Computed values

1. AgCu3Ga8V2Zr2 (space group Fmm2, #42): r2SCAN meta-GGA density 7.619 g/cm³, mean distance to the nearest neighbour 2.629 Å, lattice constant a 7.622 Å, lattice constant b 7.647 Å, lattice constant c 17.06 Å, mean distance from Cu to its 12 nearest neighbours 2.703 Å
2. FeNi5B4 (space group C2/m): DFT (PBEsol) density 7.752 g/cm³, mean distance to the nearest neighbour 1.977 Å, lattice constant a 5.378 Å, lattice constant b 6.184 Å, lattice constant c 5.372 Å, β of the conventional cell 109.7 °
3. FePbRh4SnZn (space group I-4m2, #119): DFT (PBEsol) density 11.81 g/cm³, mean distance to the nearest neighbour 2.689 Å, lattice constant a 5.924 Å, lattice constant c 13.76 Å, mean distance from Pb to its 12 nearest neighbours 2.806 Å, mean distance from Sn to its 12 nearest neighbours 2.782 Å
4. chalcopyrite As2SiZn (space group I-42d, #122): DFT (PBEsol) density 4.724 g/cm³, mean distance to the nearest neighbour 2.387 Å, lattice constant a 5.594 Å, lattice constant c 10.93 Å, mean distance from As to its 4 nearest neighbours 2.404 Å; vs experiment: density = 4.69 g/cm³ (298 K, pycnometry), a = 5.608, c = 10.89 Å (chalcopyrite)